First-principles data

r²SCAN run on ZrNbSi (space group I4/mmm) finished: volume = 18.1 Å³/atom